Calculated properties

W (space group Pm3̄n, #223), Ir diffusion by exchange with a vacancy, on W's site, paired with a vacancy of W by optB86b-vdW on r²SCAN geometries (remark: not checked against measurements) -> migration barrier in all three dimensions 3.31 eV, E_saddle,max (solute hops) − E_min (solute–vacancy pair) 3.25 eV, binding energy of the solute–vacancy pair (positive values mean binding) 0.30 eV
metathesis reaction NbI₅ + SiCl₄ → NbClI₄ + SiCl₃I in the gas phase by ωB97X-D3(BJ) -> Δ‡S at 298 K and 1 bar (singlet PES, referenced to separated reactants) -183.6 J/(mol K), zero-point vibrational energy contribution to the enthalpy of activation from separated reactants along the singlet path 1.4 kJ mol⁻¹
amorphous mixed oxide of indium, gallium and zinc in the atomic proportions 1:4:1, In atom (bonded to 5 O; 3.30 Å from the defect) at an O vacancy holding two H (charge 0; as two H on metals; the missing O was bonded to 1 In, 1 Ga and 2 Zn; nearest metals Zn at 1.9 Å, Zn at 2.0 Å, In at 2.2 Å, Ga at 2.3 Å and Ga at 3.6 Å) by DFT (r2SCAN) (remark: not checked against measurements; a learned potential made the glass; includes a lasting rearrangement of the glass; with the core hole its sign may differ) -> initial-state In 1s core-level shift (CLS) from the mean In binding energy in the defect-free film -0.23 eV, defect-induced initial-state shift in the In 1s binding energy of the same atom 0.10 eV
HfZrO₄ (space group Pc, #7), N_O center, on the O site with 2 Hf + 2 Zr neighbours at a mean 2.19 Å, net spin 0 μB at charge +7 and 1 μB at charge +6, in a metastable form at charge +6 by DD-r²SCAN (remark: it has rearranged away from the named sites; one charge is never the lowest (negative U); an unsure charge correction; a lower structure may be missing) -> ΔQ in the one-dimensional configuration coordinate diagram (+7/+6) 2.56 amu^½ Å, ΔR_max between charge states +7 and +6 0.24 Å
CdTe, La_Cd center by DD-RSH-CAM + a hydrogenic model with r²SCAN's band mass (remark: spin-orbit coupling matters here, and is left out; less sure for a partly filled d or f shell; this method missed its lab check) -> (0/+) level relative to the valence band maximum 1.95 eV, (0/+) level's depth below the conduction band minimum 0.01 eV
shorted metal-insulator-metal capacitor with CoAl(110) electrodes and a wurtzite Ga₀.₆₇Sc₀.₃₃N(0001) dielectric, 8 cation planes thick, ordered alloy with zigzag chains of the rarer cation, CsCl-type CoAl strained to fit the film, abrupt single-domain model by spin-polarized r²SCAN+rVV10 on geometries relaxed without spin (remark: the same calculation in r2SCAN+rVV10 missed its lab check; the electrode is strained by up to 6.6%; includes any change in the interface's bonding) -> Φn(P away from electrode) − Φn(P toward electrode) -0.75 eV
reaction Cu(P(CH3)3)(acac)* → Cu(P(CH3)3)* + acac* on Al-terminated θ-CuAl2(001) precovered with 5.5 CH3 per nm², 1.83 nm² cell, acac: acetylacetonate by rev-vdW-DF2 (remark: this method missed its lab check on clean surfaces' barriers; the surface itself rearranges; the layer rearranges into a higher form than its reference, and a lower one may exist; it may split as it lands; only an estimate, as no saddle converged) -> activation barrier relative to the adsorbed reactant 0.08 eV
reaction IrCp(CO)2(g) + 5/2 NH3(g) → Ir(s) + 5/2 C2H4(g) + 2 CO(g) + 5/4 H2(g) + 5/4 N2(g) by r²SCAN+rVV10//rev-vdW-DF2 (remark: this method missed its lab check, putting depositions too far uphill) -> electronic energy change of the reaction, ΔE 3.55 eV, ΔrG at 200 °C, pi = 1 bar for every gas 0.59 eV, ΔrG at 300 °C, pi = 1 bar for every gas 0.08 eV, ΔrG at 400 °C, pi = 1 bar for every gas -0.42 eV
gas-phase dissociative ionization e⁻ + BCl2(hmds) → BCl(hmds)⁺ + Cl + 2 e⁻, hmds: bis(trimethylsilyl)amido by PBE0-D3(BJ)//ωB97X-D3(BJ) (remark: not checked against measurements) -> thermodynamic energy threshold E_thr at 0 K 10.26 eV
the transition state of the gas-phase protolysis Ni(CH2CHCH2)Cp + CH3C(O)OH → Ni(CH3C(O)O)Cp + CH3CHCH2, singlet path by ωB97X-D3(BJ) (remark: spin-contaminated) -> breaking Ni–C bond length 2.04 Å, MBO of the breaking Ni–C bond 0.86, breaking H–O bond length 1.22 Å, MBO of the breaking H–O bond 0.44, Ni···O separation in the nascent bond 1.97 Å, Mayer bond order of the forming Ni-O bond 0.44
a-InGaO (In:Ga = 1:1), O atom (bonded to 1 In and 2 Ga; 3.71 Å from the defect) at interstitial H (charge +1; as a hydroxyl; nearest metals Ga at 2.5 Å, In at 2.6 Å, In at 2.9 Å, Ga at 3.1 Å and Ga at 3.2 Å) by DFT (r2SCAN) (remark: such values missed their lab check; a learned potential made the glass) -> nuclear quadrupole coupling constant C_Q of ¹⁷O 5.34 MHz, EFG asymmetry parameter η 0.17
Rh(acac)3* → Rh(CH₃C(O)CHC(CH₂)O)(acac)2* + H* step on rhodium (211) bearing 1.1 adsorbed acetylacetonate per nm², 1.78 nm² cell, acac: acetylacetonate by rev-vdW-DF2 (remark: this method missed its lab check on clean surfaces' barriers; the barrier may be too high, as the path starts above the reactants' lowest state; any barrier to entering the layer is left out) -> transition-state energy relative to the gas-phase reactant -1.96 eV